Computed values

Formula; System; Method; Remark; Result
combined attack of HF and H3O⁺ on a Si(OH)3-OSi(OH)2F cluster representing SiO2 with Si–O bond rupture in aqueous medium; 1 M pre-complexed etchant, +3 explicit H2O, associative route, alternative to the lowest route found; ωB97M-V/C-PCM//B3LYP-D4; this method missed its lab check; Gibbs energy barrier at 25 °C (largest rise from the reactants or any minimum reached first) 62.7 kJ/mol
oxidation of the Si-Si bond in the silicon cluster model Si(OH)3-SiH2OH by H2O2 in aqueous solution; 3 extra explicit H2O, [etchant] = 1 M, multistep oxidation, not the lowest path found; PBE0-D3(BJ)/SMD//B3LYP-D4; this method missed its lab check; Gibbs energy barrier at 25 °C (largest rise from the reactants or any minimum reached first) 82.6 kJ/mol
the aqueous cleavage of the Si-O bond of Si(NH2)2(OH)-OSiH3 (a cluster model of silicon oxynitride) by water (helped by NH3); 3 further explicit waters, etchant at 1 mol/L, associative path; r2SCAN-D4/SMD//B3LYP-D4; "this method missed its lab check; probably overstates the barrier, as another protonated group would leave first"; "Gibbs energy barrier at 25 °C (largest rise from the reactants or any minimum reached first) 71.3 kJ/mol; log10 of the Eyring rate per bond in s⁻¹ (25 °C, 1 mol/L of etchant) 0.3"
Si-C bond-breaking step in wet etching of low-k SiCOH (modeled by the Si(OSiH3)2(OH)-CH3 cluster) by H3PO4 in water; 3 further explicit waters, etchant at 1 mol/L, a second alternative to the lowest path found, dissociative path; PBE0-D3(BJ)/SMD//B3LYP-D4; "this method missed its lab check; rough, as a constrained structure stands in for a saddle"; Gibbs energy barrier at 25 °C (largest rise from the reactants or any minimum reached first) 187.5 kJ/mol
acid hydrolysis of the Si–O bond in the low-k organosilicate cluster model Si(CH3)F2-OSiH3 by aqueous H3O⁺; 3 additional explicit H₂O, etchant at 1 mol L⁻¹, associative reaction path; r2SCAN-D4/SMD//B3LYP-D4; "this method missed its lab check; probably too high, as the hydronium must stay beside the bond"; "Gibbs energy barrier at 25 °C (largest rise from the reactants or any minimum reached first) 89.4 kJ/mol; log10 of the Eyring rate per bond in s⁻¹ (25 °C, 1 mol/L of etchant) -2.9"
the aqueous cleavage of the Ge-F bond of Ge(OH)3-F by HF2⁻; 3 further explicit waters, etchant at 1 mol/L, associative path; ωB97M-V/C-PCM//B3LYP-D4; this method missed its lab check; "Gibbs energy barrier at 25 °C (largest rise from the reactants or any minimum reached first) 24.3 kJ/mol; log10 of the Eyring rate per bond in s⁻¹ (25 °C, 1 mol/L of etchant) 8.5"
aqueous cleavage of the Ge-Si bond of GeH2-Si on an edge of a ten-atom cage cut from silicon and capped with H, as on a (100) face, with Si elsewhere (a cluster model of SiGe) by HF2⁻; 3 more waters included explicitly, 1 mol dm⁻³ etchant, proceeds directly with no adduct; ωB97M-V/SMD//B3LYP-D4; "this method missed its lab check; ωB97M-V's barriers for Ge and SiGe are far above those from measured etch rates"; "Gibbs energy barrier at 25 °C (largest rise from the reactants or any minimum reached first) 155.5 kJ/mol; log10 of the Eyring rate per bond in s⁻¹ (25 °C, 1 mol/L of etchant) -14.4; log10 of the second-order Eyring rate constant per bond in L mol⁻¹ s⁻¹ (25 °C, dilute limit) -14.4"
breaking of the Ti-O bond in a cluster model of TiO2, Ti(OH)3-OTi(OH)3, on reaction with HBr in the aqueous phase; 1 M pre-complexed etchant, +3 explicit H2O, new metal-ligand bond forms first; LC-ωPBE-D3(BJ)/SMD//B3LYP-D4; "this method missed its lab check; rough, as its top isn't a saddle; the metal has fewer neighbors than in many solids, so may react far more easily than its film; the metal may hold too few waters; ωB97M-V's barriers on metals are below measured ones; forms with a further bridge, which can be much lower, were left out"; "Gibbs energy barrier at 25 °C (largest rise from the reactants or any minimum reached first) 44.2 kJ/mol; log10 of the Eyring rate per bond in s⁻¹ (25 °C, 1 mol/L of preassociated etchant) 5.1"
aqueous In-As scission with OH⁻ as the etching species (In(OH)2(H2O)-AsH2 cluster for InAs); 4 extra explicit H2O, [etchant] = 1 M, hydrolysis pathway; PBE0-D3(BJ)/SMD//B3LYP-D4; "this method missed its lab check; the metal has fewer neighbors than in many solids, so may react far more easily than its film; the metal may hold too few waters; ωB97M-V's barriers on metals are below measured ones"; "Gibbs energy barrier at 25 °C (largest rise from the reactants or any minimum reached first) 114.2 kJ/mol; log10 of the Eyring rate per bond in s⁻¹ (25 °C, 1 mol/L of etchant) -7.2"
the aqueous cleavage of the Si-O bond of Si-OH at a bridgehead of the cage Si(OSiH2O)3SiH (a cluster model of SiO2) by water; 3 further explicit waters, in pure water, an alternative to the lowest path found, associative path; PBE0-D3(BJ)/SMD//B3LYP-D4; this method missed its lab check; Gibbs energy barrier at 25 °C (largest rise from the reactants or any minimum reached first) 81.5 kJ/mol
Si-O scission in Si(C6H5)(OH)2-OSiH3 by H3O⁺-mediated hydrolysis in water, modelling a low-k film or a silane-derived monolayer; 3 additional explicit H₂O, etchant at 1 mol L⁻¹, associative reaction path; ωB97M-V/C-PCM//B3LYP-D4; "this method missed its lab check; probably too high, as the hydronium must stay beside the bond"; "Gibbs energy barrier at 25 °C (largest rise from the reactants or any minimum reached first) 82.3 kJ/mol; log10 of the Eyring rate per bond in s⁻¹ (25 °C, 1 mol/L of etchant) -1.6"
H3PO4-mediated Si–N bond breaking with H3O⁺ participation in the Si(NH2)2F-N(SiH3)2 cluster model of SiN_x in aqueous media; 3 more waters included explicitly, 1 mol dm⁻³ etchant with its components already associated, proceeds associatively; r2SCAN-D4/SMD//B3LYP-D4; "this method missed its lab check; probably overstates the barrier, as another protonated group would leave first; ωB97M-V's Si-N barriers are far below those from measured etch rates"; "Gibbs energy barrier at 25 °C (largest rise from the reactants or any minimum reached first) 19.2 kJ/mol; log10 of the Eyring rate per bond in s⁻¹ (25 °C, 1 mol/L of preassociated etchant) 9.4"
aqueous cleavage of the Si-O bond of Si(OH)2-O in the ring Si(OH)2O(SiH2O)4 (a cluster model of SiO2) by H3PO4 with H3O⁺; 3 more waters included explicitly, 1 mol dm⁻³ etchant with its components already associated, proceeds associatively; r2SCAN-D4/SMD//B3LYP-D4; this method missed its lab check; "Gibbs energy barrier at 25 °C (largest rise from the reactants or any minimum reached first) 64.2 kJ/mol; log10 of the Eyring rate per bond in s⁻¹ (25 °C, 1 mol/L of preassociated etchant) 1.5"
F⁻-induced scission of the Sn–O bond of SnF3-OSi(OH)3 (a model cluster for Sn silicate) in water; microsolvated by 3 extra waters, 1 mol/L etchant, metal binds the entering ligand first; PBE0-D3(BJ)/SMD//B3LYP-D4; "this method missed its lab check; rough, as its top isn't a saddle; the metal has fewer neighbors than in many solids, so may react far more easily than its film; the metal may hold too few waters; ωB97M-V's barriers on metals are below measured ones; forms with a further bridge, which can be much lower, were left out"; "Gibbs energy barrier at 25 °C (largest rise from the reactants or any minimum reached first) 62.7 kJ/mol; log10 of the Eyring rate per bond in s⁻¹ (25 °C, 1 mol/L of etchant) 1.8"
breaking of the Sc-N bond in a cluster model of ScN, Sc(OH)F(H2O)-NHSc(OH)2(H2O), on reaction with H3PO4 in the aqueous phase; microsolvated by 3 extra waters, 1 mol/L etchant, metal binds the entering ligand first; ωB97M-V/SMD//B3LYP-D4; "this method missed its lab check; the metal has fewer neighbors than in many solids, so may react far more easily than its film; the metal may hold too few waters; ωB97M-V's barriers on metals are below measured ones; forms with a further bridge, which can be much lower, were left out"; "Gibbs energy barrier at 25 °C (largest rise from the reactants or any minimum reached first, even off the path) 54.5 kJ/mol; log10 of the Eyring rate per bond in s⁻¹ (25 °C, 1 mol/L of etchant) 3.3"
Si–N bond-breaking reaction between HF2⁻ and a cluster mimicking silicon nitride (Si(NH2)3-NH2) under aqueous conditions; 6 additional explicit H₂O, etchant at 1 mol L⁻¹, associative reaction path; LC-ωPBE-D3(BJ)/SMD//B3LYP-D4; "this method missed its lab check; ωB97M-V's Si-N barriers are far below those from measured etch rates"; "Gibbs energy barrier at 25 °C (largest rise from the reactants or any minimum reached first) 28.8 kJ/mol; log10 of the Eyring rate per bond in s⁻¹ (25 °C, 1 mol/L of etchant) 7.8"
Si–N bond-breaking reaction between H2PO4⁻ and a cluster mimicking silicon nitride (Si(OH)F2-NHSiH3) under aqueous conditions; 3 additional explicit H₂O, etchant at 1 mol L⁻¹, associative reaction path; LC-ωPBE-D3(BJ)/SMD//B3LYP-D4; "this method missed its lab check; ωB97M-V's Si-N barriers are far below those from measured etch rates"; "Gibbs energy barrier at 25 °C (largest rise from the reactants or any minimum reached first) 21.3 kJ/mol; log10 of the Eyring rate per bond in s⁻¹ (25 °C, 1 mol/L of etchant) 9.1"
the aqueous cleavage of the Si-N bond of Si(NHSiH3)(OH)2-NHSiH3 (a cluster model of silicon nitride) by H3PO4 with H3O⁺; 3 further explicit waters, etchant at 1 mol/L, its parts already together, associative path; ωB97M-V/SMD//B3LYP-D4; "this method missed its lab check; ωB97M-V's Si-N barriers are far below those from measured etch rates"; "Gibbs energy barrier at 25 °C (largest rise from the reactants or any minimum reached first, even off the path) 26.5 kJ/mol; log10 of the Eyring rate per bond in s⁻¹ (25 °C, 1 mol/L of preassociated etchant) 8.2"
aqueous reaction of water with the SiO2 model cluster Si(OSiH3)(OH)2-OSiH3 that breaks the Si–O bond; no further explicit waters, etchant at 1 mol/L, an alternative to the lowest path found, associative path; r2SCAN-D4/SMD//B3LYP-D4; this method missed its lab check; Gibbs energy barrier at 25 °C (largest rise from the reactants or any minimum reached first) 137.1 kJ/mol
the aqueous cleavage of the Si-Si bond of Si(OH)F-Si on an edge of a ten-atom cage cut from silicon and capped with H, as on a (100) face (a cluster model of silicon) by HF2⁻ with NH4⁺; 3 further explicit waters, etchant at 1 mol/L, its parts already together, associative path; ωB97M-V/SMD//B3LYP-D4; this method missed its lab check; "Gibbs energy barrier at 25 °C (largest rise from the reactants or any minimum reached first) 42.0 kJ/mol; log10 of the Eyring rate per bond in s⁻¹ (25 °C, 1 mol/L of preassociated etchant) 5.4"
aqueous oxidation of the Si-Si bond of SiH(OH)-SiH2 in the ring SiH(OH)(SiH2)5 (a cluster model of amorphous silicon) by H2O2; microsolvated by 3 additional H2O, c(etchant) = 1 mol/L, oxidation in multiple steps; ωB97M-V/C-PCM//B3LYP-D4; this method missed its lab check; "Gibbs energy barrier at 25 °C (largest rise from the reactants or any minimum reached first) 96.0 kJ/mol; log10 of the Eyring rate per bond in s⁻¹ (25 °C, 1 mol/L of etchant) -4.0"
aqueous Si-O scission with H2PO4⁻ as the etching species (Si(OSiH3)(OH)2-OH cluster for SiO2); 3 additional explicit H₂O, etchant at 1 mol L⁻¹, associative reaction path; ωB97M-V/SMD//B3LYP-D4; this method missed its lab check; "Gibbs energy barrier at 25 °C (largest rise from the reactants or any minimum reached first) 47.0 kJ/mol; log10 of the Eyring rate per bond in s⁻¹ (25 °C, 1 mol/L of etchant) 4.6; log10 of the second-order Eyring rate constant per bond in L mol⁻¹ s⁻¹ (25 °C, dilute limit) 4.6"
aqueous cleavage of the Si-F bond of Si(SiH3)3-F (a cluster model of silicon after a halogen's etch) by HO2⁻ (keeping its O-O bond); 3 additional explicit waters, etchant concentration 1 mol/L, associative mechanism, alternative to the lowest-energy path located; LC-ωPBE-D3(BJ)/SMD//B3LYP-D4; "this method missed its lab check; rough, as a constrained structure stands in for a saddle"; Gibbs energy barrier at 25 °C (largest rise from the reactants or any minimum reached first) 37.6 kJ/mol
H3PO4-promoted aqueous-phase hydrolysis of the Ge-Si linkage in the Ge(OH)3-SiH3 cluster representing SiGe; 3 more waters included explicitly, 1 mol dm⁻³ etchant, proceeds directly with no adduct; r2SCAN-D4/SMD//B3LYP-D4; "this method missed its lab check; ωB97M-V's barriers for Ge and SiGe are far above those from measured etch rates"; "Gibbs energy barrier at 25 °C (largest rise from the reactants or any minimum reached first) 170.1 kJ/mol; log10 of the Eyring rate per bond in s⁻¹ (25 °C, 1 mol/L of etchant) -17.0"